DFT results

Within DFT-HSE06, ZrSn$_{2}$ [I4/mcm, tetragonal] (at the lattice parameters of NbSn$_{2}$) (remark: without LO-TO splitting) is found to have a top optical phonon of 287 cm-1.
Al3PAs2 [Imm2] was studied in DFT-r2SCAN, where its volume equals 22 Å³/atom.
Pd$_{5}$Sn [C2/m, monoclinic] was studied in DFT-PBEsol, where its lowest optical phonon at the zone centre (negative if imaginary) equals 85.23 cm⁻¹.
CrFeIr$_{2}$ [I$\bar{4}$m2, tetragonal] was studied in PBEsol+DMFT, where its largest lasting moment of a d shell in the paramagnet equals 1.179 μB, its largest instantaneous moment of a d shell equals 2.366 μB and its mass enhancement of the quasiparticles equals 2.117.
Within vdW-DF, alpha-WP$_{2}$ is found to have a density of states within about 0.2 eV of the Fermi level of 0.298 states/eV per atom.
BaSc$_{2}$O$_{2}$ [I4/mmm, tetragonal] was studied in DFT-PBEsol, where its calculated band gap equals 0.0 eV.
Cd2Sn2P3Sb [C2] was studied in HISS, where its mean electron mass equals 0.09 m_e.
BaCaCu$_{4}$In$_{2}$ [Pmm2, orthorhombic] was studied in DFT-r2SCAN, where its volume equals 22 Å³/atom.